r2SCAN run on Y2PdPtGa4Al8 (I4/mmm) finished: mean density of states in a window of roughly ±0.4 eV centred on EF = 0.214 states/eV per atom, mixing energy relative to YPdGa2Al4 and YPtGa2Al4 in the P4/mmm structure = 1.265 meV atom⁻¹
HSE06 run on TiNi2Cu (P4/mmm), neutral Ni-on-Cu antisite (Ni_Cu), 32-atom supercell finished: mean density of states in a window of roughly ±0.4 eV centred on EF = 0.268 states/eV per atom
r2SCAN+SOC run on YNi2Zn3 (P6/mmm), Hf substituting for Y, 1 in 6 finished: mean density of states in a window of roughly ±0.4 eV centred on EF = 0.568 states/eV per atom
BEEF-vdW run on AuAsTe (P-1), neutral As self-interstitial (As_i), 30-atom supercell finished: mean density of states in a window of roughly ±0.4 eV centred on EF = 0.359 states/eV per atom
vdW-DF-C09 run on Sn3Se4 (R-3m), neutral Se vacancy (6-fold site), 28-atom cell finished: mean density of states in a window of roughly ±0.4 eV centred on EF = 0.429 states/eV per atom
optB88-vdW run on ZrNiCuAl (F-43m) finished: mean density of states in a window of roughly ±0.4 eV centred on EF = 0.473 states/eV per atom
r2SCAN+SOC run on Pd4Ga3Ge (R3), neutral vacancy on the Pd sublattice (V_Pd) (next to 5 Ga, 2 Ge and 6 Pd), 32-atom supercell finished: mean density of states in a window of roughly ±0.4 eV centred on EF = 0.226 states/eV per atom
TM run on Ti2TaNbTe2 (P4mm) finished: mean density of states in a window of roughly ±0.4 eV centred on EF = 0.723 states/eV per atom